Simulation summary

Task: estimate the GGA-PBE result for Al2Cd2InScO8 [Pm, monoclinic] (under an applied pressure of 6 GPa).
Answer: largest Al–ligand distance in the first coordination shell 1.915 Å and volume change -3.686 %

Q: What does LDA give for Al4Mg3 [C2/m, monoclinic] (-1% isotropic strain within the (001) plane)?
A: The largest Al–ligand distance in the first coordination shell is 3.020 Å and the strain component in the direction normal to (001) is 0.643 %.

Task: estimate the GGA-PBE result for Ga2Al2As3Bi [Pm, monoclinic] (-0.5% axial strain in the [100] direction).
Answer: largest Al–ligand distance in the first coordination shell 2.691 Å

Task: estimate the GGA-PBEsol result for BaIn2Al2 [Imm2] (+1.2% biaxial strain in the (001) plane).
Answer: largest Al–ligand distance in the first coordination shell 2.882 Å and strain component in the direction normal to (001) -0.851 %

Task: estimate the r²SCAN result for Na3AlP2 [C2/c] (-4.5% biaxial strain in the (001) plane).
Answer: largest Al–ligand distance in the first coordination shell 2.394 Å and strain component in the direction normal to (001) 3.389 %

Q: What does r²SCAN give for Li4AlGa3O8 [P1] (+2.4% biaxial strain in the (001) plane)?
A: The largest Al–ligand distance in the first coordination shell is 1.783 Å and the strain component in the direction normal to (001) is -1.736 %.

Task: estimate the r²SCAN+D3(BJ) result for Al8Te2Se3S3 [Cm] (-1.5% biaxial strain in the (100) plane).
Answer: largest Al–ligand distance in the first coordination shell 2.608 Å and strain component in the direction normal to (100) 0.942 %

Q: What does GGA-PBE give for AlGa5N3Sb3 [Pm, monoclinic] (+1% isotropic strain within the (010) plane)?
A: The largest Al–ligand distance in the first coordination shell is 1.975 Å.

Q: What does r²SCAN give for Al6Ru3Ti [Amm2, orthorhombic] (under an applied pressure of 10 GPa)?
A: The largest Al–ligand distance in the first coordination shell is 3.042 Å and the volume change is -5.098 %.

Task: estimate the GGA-PBE result for PtNiCu2Al4 [Pmmm] (-1% biaxial strain in the (001) plane).
Answer: largest Al–ligand distance in the first coordination shell 3.195 Å and strain component in the direction normal to (001) 1.327 %

Q: What does GGA-PBE give for Al8CuRh2Co [Cmmm, orthorhombic] (-1% isotropic strain within the (100) plane)?
A: The largest Al–ligand distance in the first coordination shell is 2.999 Å and the strain component in the direction normal to (100) is 0.512 %.

Task: estimate the r²SCAN result for GaAlP2 [Cm] (-1.2% uniaxial strain along [010]).
Answer: largest Al–ligand distance in the first coordination shell 2.374 Å and average transverse strain 0.260 %

Task: estimate the GGA-PBEsol result for AlGa3SbPAs2 [Pm, monoclinic] (+0.75% isotropic strain within the (001) plane).
Answer: largest Al–ligand distance in the first coordination shell 2.495 Å and strain component in the direction normal to (001) -0.414 %

Q: What does GGA-PBEsol give for Al4TaTi [Imma, orthorhombic] (-1.5% axial strain in the [010] direction)?
A: The largest Al–ligand distance in the first coordination shell is 2.938 Å and the average transverse strain is 0.435 %.

Q: What does GGA-PBE give for Co2AlBi [P21] (+0.5% uniaxial strain along [010])?
A: The largest Al–ligand distance in the first coordination shell is 2.786 Å and the average transverse strain is -0.181 %.

Task: estimate the GGA-PBEsol result for Al3Cu2AgO6 [C2/m, monoclinic] (-0.5% isotropic strain within the (001) plane).
Answer: largest Al–ligand distance in the first coordination shell 1.952 Å and strain component in the direction normal to (001) 0.558 %

Q: What does GGA-PBE give for AlFe2B2 MAB phase (-0.8% isotropic strain within the (001) plane)?
A: The largest Al–ligand distance in the first coordination shell is 2.252 Å and the strain component in the direction normal to (001) is 0.682 %.

Task: estimate the r²SCAN result for WMo2Al [Ama2] (-2.4% uniaxial strain along [001]).
Answer: largest Al–ligand distance in the first coordination shell 2.793 Å and average transverse strain 0.717 %

Q: What does LDA give for AlGaCu3Ce [P2/m, monoclinic] (-1.2% isotropic strain within the (010) plane)?
A: The largest Al–ligand distance in the first coordination shell is 2.570 Å and the strain component in the direction normal to (010) is 0.841 %.

Q: What does LDA give for Al5In2 [C2/m, monoclinic] (-1% isotropic strain within the (100) plane)?
A: The largest Al–ligand distance in the first coordination shell is 3.169 Å and the strain component in the direction normal to (100) is 1.108 %.

Q: What does GGA-PBEsol give for GaAlIn4As2Sb4 [Cm, monoclinic] (+1% isotropic strain within the (010) plane)?
A: The largest Al–ligand distance in the first coordination shell is 2.669 Å and the strain component in the direction normal to (010) is -0.649 %.

Q: What does GGA-PBEsol give for Bi2Al4O9 [Pbam] (-1% biaxial strain in the (001) plane)?
A: The largest Al–ligand distance in the first coordination shell is 1.938 Å and the strain component in the direction normal to (001) is 0.553 %.

Q: What does r²SCAN give for AlIn2As2Sb [Imm2, orthorhombic] (+2.4% axial strain in the [001] direction)?
A: The largest Al–ligand distance in the first coordination shell is 2.662 Å and the average transverse strain is -0.788 %.

Task: estimate the GGA-PBE result for Al5NbTi2 [Pmm2, orthorhombic] (-2% isotropic strain within the (100) plane).
Answer: largest Al–ligand distance in the first coordination shell 2.925 Å and strain component in the direction normal to (100) 1.771 %